DFT results

Compound  Space group  System  Functional  Remark  Result
W$_2$MoSi$_6$  Fmmm, No. 69  neutral Si vacancy (next to 3 Mo, 5 Si and 2 W), 27-atom supercell  PBE  -  average outward displacement of the defect's nearest neighbors -0.002 angstrom; displacement d$_{max}$ of the most displaced host atom 0.124 angstrom
Cr2 S1 Se1 Te4 V1  -  freestanding sheet  r2SCAN  not the ground state  magnetization M 0.69 μB per atom
Ge$_3$N$_4$  I$\bar{4}$3d, No. 220  O-on-N substitution, substituted fraction x = 1/16  rSCAN  doubtful: it includes the strain energy of another functional's geometry  substitutional energy -0.31 eV
MoS$_2$  -  Ta-on-Mo substitution in a sheet, substituted fraction x = 1/12  HSE06  -  calculated largest eigenvalue gap in the neighborhood of the Fermi level 1.460 eV; calculated gap between the highest occupied and lowest unoccupied levels 0.341 eV; total spin moment per cell 1 Bohr magnetons; largest local spin magnetic moment μ$_{spin}$ 0.106 Bohr magnetons